| Crystal | Symmetry | Case | Theory | Remark | μn (photodiode) [cm²/Vs] | Hole mobility in the photodiode [cm²/Vs] |
|---|---|---|---|---|---|---|
| As₄Mg | P2₁/c, monoclinic | wavelength: 850, thickness: 600, diameter: 5, bias: 1.2, gap: HSE06, bands: hse06 | AMSET (on HSE06's bands) | - | 214.7 | 203.9 |
| CdGaSSb | Pmn2₁, orthorhombic | wavelength: 530, thickness: 600, diameter: 10, bias: 0.5, gap: HSE06, bands: semilocal, shift: 0.37 | AMSET (on r2SCAN's bands) | with an input set by hand | 1449.0 | 244.4 |